At the r²SCAN+rVV10 level, a Cl atom (in AlCl2; bonded to Al; accepting 2 H bonds from O) of the adsorbed product of the step O-H* + AlCl3 → O-AlCl2* + HCl on OH-terminated amorphous HfO2 (6.7 OH nm⁻²) (areal coverage of 0.84 per square nanometer) (remark: one small patch, and a learned potential made the glass; the product may have lower forms) shows a Cl–Al bond length of 2.18 Å, a min. accepted H-bond length (H···A, donor O) of 2.37 Å and a height above the topmost non-hydrogen atom of the adsorbate-free surface of 0.4 Å.

At the r²SCAN+rVV10 level, a Cl atom (in CH3AlClO3; bonded to Al; accepting an H bond from O) of the adsorbed product of the step O-AlMeCl* + O3 → O-AlCl(OOOMe)* (earlier: AlMe2Cl monomer binds at O-H and loses Me as CH4) on hydroxylated α-Al2O3(0001) termination with 15.3 μ-OH/nm² (areal coverage of 0.73 per square nanometer) (remark: the product may have lower forms) shows a Cl–Al bond length of 2.31 Å, a H···acceptor distance of the hydrogen bond accepted from O of 2.19 Å and a height above the topmost non-hydrogen atom of the adsorbate-free surface of 2.6 Å.